Calculated properties

compound  space group  case  functional  remark  surface formation energy [J/m2]
orthorhombic antiperovskite Sr3SiO  -  (100) face, thickness t = 3.5 Å  r2SCAN+rVV10  -  0.82
Sc6Sn2O  P-3m1  (0001) surface, 15.3 Å film  PBEsol  -  1.37
SrSc4Zn5  P4/mmm  (110) surface, 4.8 Å film  PBEsol  -  1.21
trigonal SrZn2F6  P-31m, #162  (11-20) face, thickness t = 5.3 Å  HISS  doubtful: it includes the strain energy of another functional's geometry  0.47
tetragonal TiNi2Ga  P4/mmm, #123  (110) face, thickness t = 6.4 Å  LDA  doubtful: it includes the strain energy of another functional's geometry  1.84
orthorhombic Cd6SSe5  Cmmm, #65  (100) face, thickness t = 8.4 Å  LDA  doubtful: it includes the strain energy of another functional's geometry  0.46
Hf3Zn2  P4/mmm  (101) surface, 6.3 Å film  r2SCAN  -  2.04
orthorhombic CaScHf2N4  Imma, #74  (110) face, thickness t = 9.1 Å  PET-MAD-S 1.6 (machine-learned potential)  -  1.26
trigonal Pt2Pd7  P-31m, #162  (11-20) face, thickness t = 4.8 Å  PBEsol  -  1.96
orthorhombic Ag2SnS2Se  Cmc21, #36  (100) face, thickness t = 18.3 Å  vdW-DF3-opt1  doubtful: it includes the strain energy of another functional's geometry  0.29
tetragonal Ti4CrGa3  I4/mmm, #139  (100) face, thickness t = 6.4 Å  r2SCAN  -  1.93
monoclinic MgCd3S2Te2  Cm, #8  (010) face, thickness t = 6.5 Å  HSE06  -  0.34
Sr3Al2Si2  Immm  (010) surface, 9.5 Å film  HSEsol  doubtful: it includes the strain energy of another functional's geometry  0.90
ZrPtIn  F-43m  (110) surface, 11.2 Å film  r2SCAN  -  1.47
tetragonal Nb6WRh  I4/mmm, #139  (100) face, thickness t = 6.8 Å  r2SCAN+SOC  doubtful: it includes the strain energy of another functional's geometry  2.53
NiAg2Cu4  I4mm  (100) surface, 4.1 Å film  r2SCAN  doubtful: the cells may differ in a second way, such as a distortion that only some of them made, so their differences needn't come from the stated change  1.60
Pb2SnSeTe2  P3m1  (11-20) surface, 11.1 Å film  PET-MAD-S 1.6 (machine-learned potential)  -  0.38
monoclinic Cu2HgGeSSe3  Cm, #8  (010) face, thickness t = 8.0 Å  PBEsol  -  0.48
monoclinic CdGa2SnO6  C2/c, #15  (001) face, thickness t = 8.3 Å  PBEsol  -  1.09
trigonal SrSbAsO6  P312, #149  (11-20) face, thickness t = 5.1 Å  r2SCAN  -  0.93
tetragonal Cu2MnSiS4  I-42m, #121  (100) face, thickness t = 10.6 Å  r2SCAN  -  1.01
tetragonal SrPd2GaSn  P4/nmm, #129  (100) face, thickness t = 6.9 Å  r2SCAN  -  0.91
hexagonal Mg4Zn3  P63/m, #176  (0001) face, thickness t = 9.2 Å  HSE06  doubtful: it includes the strain energy of another functional's geometry  0.65
tetragonal BaAu2  I41/amd, #141  (110) face, thickness t = 9.4 Å  HSE06  doubtful: it includes the strain energy of another functional's geometry  0.45